r2SCAN meta-GGA predicts that CuNiSc₂ (space group P4/mmm, No. 123) has a scandium 3d occupation number per atom of 2.0, a centre of gravity of the occupied Sc 3d states with respect to the Fermi energy of -2.06 eV, a nickel 3d occupation number per atom of 8.9, a centre of gravity of the occupied Ni 3d states with respect to the Fermi energy of -2.12 eV, a copper 3d occupation number per atom of 9.7 and a centre of gravity of the occupied Cu 3d states with respect to the Fermi energy of -3.34 eV.